DFT results

compound & space group & system & functional & remark & fraction of the mode's kinetic energy localized on the defect's Be atom & mode kinetic energy fraction on N at 1.67 Å from the defect's Be & mode kinetic energy fraction on N at 1.68 Å from the defect's Be & fraction of the mode's kinetic energy localized on the defect's Al atom & tilt of the defect Be atom's oscillation direction away from the c-axis [deg] \\
\hline
wurtzite GaN & P63mc & Al on Ga's site next to interstitial Be, charge +2, Cs symmetry, local vibrational mode: the 2nd highest of 10 found about its light atoms & DFT-r2SCAN & further local modes may be missing & 0.60 & 0.10 & 0.10 & 0.02 & 90 \\